Simulation summary

r2SCANh predicts that Ca2 Cu1 F2 O2 (space group I4/mmm, #139) has a mean atomic volume of 12.3 Å3/atom.